Calculated properties

Calculations on NiAs-type SnCu with LAK yield a density of states within about 0.4 eV of the Fermi level of 0.292 states/eV per atom.
With DFT-r2SCAN, we obtain for the MnFe<sub>3</sub>CoNi (1 1 0) surface (space group No. 99) (slab thickness = 6.9 Å) a calculated band gap of 0.00 eV.
Calculations on the SrIr<sub>2</sub>CuGa<sub>4</sub> (11-20) surface (space group No. 166) (slab thickness = 10.6 Å) with vdW-DF-cx yield a work function of 3.89 eV.
Calculations on a neutral native Zr interstitial (Zr<sub>i</sub>) in Zr<sub>2</sub>Ga (space group No. 194) (36-atom cell, Ga-rich growth conditions) with DFT-HSE06 (remark: doubtful: it includes the strain energy of another functional's geometry) yield a formation energy of 5.35 eV.